Computed values

Formula	Space group	Case	Functional	Remark	Result
hydroxylated m-HfO2(-111) surface (OH coverage: 2.3 nm⁻² terminal, 2.3 nm⁻² bridging)	-	band of the symmetric C-H stretch of CH2 bonded to Al and C (one mode per cell) at the reacting site after the step O-H* + AlEt3 → O-AlEt2* + C2H6, cell area 1.3 nm²	PBEsol	the product may have lower forms	average length of the stretching bonds 1.108 Å
the reaction Ta(CH3)3Cl2* → Ta(CH3)3Cl* + Cl* on Si-terminated TaSi2(10-12) precovered with 13.8 H per nm²	-	1.53 nm² cell	r²SCAN+rVV10//rev-vdW-DF2	the same calculation in rev-vdW-DF2 missed its lab check on clean surfaces' barriers; the surface itself rearranges; it binds differently on the clean surface	ΔEa,app (covered − clean), with gas-phase reference states 1.43 eV
single Re adatom on the Pt(111) surface	-	-	r²SCAN+rVV10	-	nearest Pt neighbor distance in the transition-state geometry of the most favorable hop 2.37 Å; height above the topmost atom of the clean surface at the saddle point of the lowest-barrier hop 1.68 Å; Bader partial charge at the lowest-barrier hop's transition state 0.67 e; abs(ms) of the adatom from Hirshfeld partitioning, saddle point of the lowest-barrier hop 2.54 μB
acid hydrolysis of the Sn–O bond in the SnO2 cluster model Sn(OH)2F-OSn(OH)3 by aqueous H3O⁺	-	3 extra explicit H2O, [etchant] = 1 M, hydrolysis pathway	LC-ωPBE-D3(BJ)/SMD//B3LYP-D4	this method missed its lab check; includes the metal's uptake of water; the metal may hold too few waters; forms with a further bridge, which can be much lower, were left out	reactant-complex free energy at 25 °C, referenced to the free reactants -105.0 kJ/mol; ΔGTS relative to the free reactants for Sn–O bond scission at 25 °C -53.3 kJ/mol
H-covered AlN(0001) surface with (2×2) periodicity and N adatoms	-	reaction Ga(C2H5)3(g) + H* → Ga(C2H5)2* + C2H6(g) (exchange with a surface group; the molecule's C atom bonds to the surface group's H atom, and the rest of the molecule stays on the surface) at a surface N adatom, 1.00 nm² surface cell	r²SCAN+rVV10	not checked against measurements; a higher saddle may lie on the way; a lower path may exist; the saddle covers only a later part of the step	Ea from the start of the path 1.40 eV; ΔE‡ measured from the infinitely separated reactants -0.91 eV
molybdenum	Im-3m, cubic	ordered substitutional alloy with Os occupying 1/16 of the Mo sites, charge-neutral Mo15Os cell with Pm-3m symmetry, uniaxial tensile loading along [100], all other stress components relaxed to zero	PBEsol	-	σ_true at 12.5% tensile strain 26.2 GPa; σ_true at 15% tensile strain 22.2 GPa
bulk CoF2	P42/mnm	etch reaction CoF2(s) + CH4(g) → CoF(CH3)(g) + HF(g)	HSE06-D3(BJ)//r²SCAN+rVV10	only r2SCAN+rVV10 has a lab check's verdict	overall reaction energy per atom removed 4.47 eV
Ti3AlC(001)/m-HfO2(001)/Ti3AlC(001) stack	-	Cl on O's site (2.2 Å into the monoclinic HfO2(001) from the electrode's outer plane; nearest its centre are Cl at 0.0 Å, Ti at 2.4 Å and Hf at 2.4 Å) in a stack	PBEsol on r²SCAN geometries	atoms' shifts narrowly missed their lab check; one small model of the interface; the stack's own moments are left out	initial-state Hf 4f BE with the defect minus that without it, for one atom 3.5 Å from the defect center -0.06 eV; initial-state O 1s BE with the defect minus that without it, for one atom 3.7 Å from the defect center 0.06 eV; initial-state Ti 2p BE with the defect minus that without it, for one atom 3.9 Å from the defect center -0.13 eV; initial-state O 1s BE with the defect minus that without it, for one atom 3.9 Å from the defect center 0.06 eV
α-cristobalite SiO2(101) with 4.9 single silanols per nm²	-	band of the antisymmetric C-H stretch of CH3 bonded to N (the higher in wavenumber of 2 such; 5 modes per cell) at the reacting site after the step Hf-O-H* + Hf(NMe2)4 → Hf-O-Hf(NMe2)3* + HNMe2 (earlier: HfCl4 binds at O-H and loses Cl as HCl, then H2O replaces the grafted group's Cl with OH, releasing HCl (three times)), 1.6 nm² cell	rev-vdW-DF2	not checked against measurements; the product may have lower forms	surface-normal component of the infrared intensity per cell 18 km/mol
monoclinic zirconia	P21/c, monoclinic	As replacing O, O site with 4 Zr ligands, mean bond length 2.21 Å, net spin moment 0 μB when the charge is +5 and 1 μB when it is +4, metastable geometry at charge +5	DD-r²SCAN	it has rearranged away from the named sites; one charge is never the lowest (negative U); an unsure charge correction; such values missed their lab check	vertical photoluminescence energy for electron capture at charge +5 1.12 eV; vertical photoionisation energy for electron release from charge state +4 5.63 eV
pristine (100) facet of TiN	-	one impact of a neutral 5 eV O atom, impacting along the normal, in-plane distances 1.08 Å from the uppermost N and 1.12 Å from Ti 0.2 Å below the top, at 0 K	r²SCAN molecular dynamics	the total energy wasn't well conserved; one trajectory, not a mean	kinetic energy of the retained atoms at the end of the 323 fs run 3.48 eV; change in potential energy ΔU at the end of the trajectory, t = 323 fs -2.29 eV; E_diss (damping into the surrounding solid, end of the 323 fs run) 3.48 eV
first transition state in the aqueous oxidation of the Si-Si bond of Si(OH)-Si at a corner of a ten-atom cage cut from silicon and capped with H, as on a (111) face (a cluster model of silicon) by peracetic acid with HF	-	3 further explicit waters, etchant at 1 mol/L, its parts already together, multistep oxidation; at this point: Si-O forms and 2 H transfers	B3LYP-D4/C-PCM	-	distance between the central Si and the leaving Si 2.460 Å; imaginary-mode frequency νi (magnitude) 503 cm-1; incipient Si–O bond length 2.040 Å; angle between the forming bond and the leaving-group bond 173 degrees
indium gallium oxide (amorphous, 1 In per 2 Ga)	-	O atom (bonded to 3 Ga; 3.98 Å from the defect) at an O vacancy holding two H (charge 0; as two H on metals; the missing O was bonded to 3 Ga; nearest metals Ga at 1.9 Å, Ga at 2.3 Å, Ga at 2.7 Å, Ga at 3.0 Å and Ga at 3.3 Å)	r2SCAN	not checked against measurements; a learned potential made the glass; includes a lasting rearrangement of the glass; with the core hole its sign may differ	initial-state oxygen 1s core-electron binding energy minus its mean value in the film without defects 0.30 eV; initial-state O 1s core-level shift (CLS) from the same atom's binding energy in the pristine structure 0.45 eV
reaction Co(Me-amd)2* → Co(Me-amd)* + Me-amd* on Si-terminated CoSi2(111) precovered with 8.1 Cl per nm²	-	1.49 nm² cell, Me-amd: N,N'-dimethylacetamidinate	r²SCAN+rVV10//rev-vdW-DF2	the same calculation in rev-vdW-DF2 missed its lab check on clean surfaces' barriers; the surface itself rearranges; the layer rearranges into a higher form than its reference, and a lower one may exist; only an estimate, as no saddle converged; may be bound too weakly, as this method favours another spin	transition-state energy referenced to the vapor-phase reactant 1.03 eV
TiBr4(ads) → TiBr3(ads) + Br(ads) on Al-terminated Al3Ti(110), CH3-precovered at 7.1 nm⁻²	-	surface cell area 1.4 nm²	harmonic transition-state theory on optB88-vdW//rev-vdW-DF2	the same calculation in rev-vdW-DF2 missed its lab check on clean surfaces' barriers; an adsorbed state may be short-lived; the layer has a lower arrangement that the search missed; the search may have missed a lower arrangement of the layer; the layer is metastable; getting through the layer probably has a higher barrier; may be too fast, as any rise to the separated fragments isn't counted	log10(k1/s⁻¹), forward step, T = 200 °C -3.8; log10(k1/s⁻¹), forward step, T = 300 °C -1.1; log10(k1/s⁻¹), forward step, T = 400 °C 0.8
orthorhombic-phase (100) Hf0.5Zr0.5O2 on top of a-SiO2	-	Zr atom (bonded to 6 O at 2.07 to 2.33 Å; 2.1 Å from the defect's centre; 4.0 Å into the orthorhombic Hf0.5Zr0.5O2 from the interface) at an O vacancy (charge 0; 4.5 Å into the orthorhombic Hf0.5Zr0.5O2 from the interface) in a stack	HSE06 ΔSCF	atoms' shifts narrowly missed their lab check; one small model of the interface; the alloy is an ordered stand-in	Zr 3d core-level shift vs. the average line in pristine orthorhombic Hf0.5Zr0.5O2 -1.14 eV